Simulation summary

F6 Na1 Np1 Tl1 (P$\bar{3}$1c, #163) by r2SCAN shifted to the HSE06 gap -> n(0) 1.50, high-frequency dielectric constant ε$_∞$ 2.26, RI at 589 nm 1.52, double refraction at long wavelengths 0.014, optical birefringence at 589 nm 0.014, Abbe number V$_d$ 57
As4 Cd5 Rb2 (Cmcm, #63) by r2SCAN+rVV10 shifted to the HSE06 gap -> n(0) 3.63, high-frequency dielectric constant ε$_∞$ 13.2, RI at 589 nm 3.87, double refraction at long wavelengths 0.035, optical birefringence at 589 nm 0.269, direct-transition absorption onset at α = 1 × 10⁴ cm⁻¹ 0.51 eV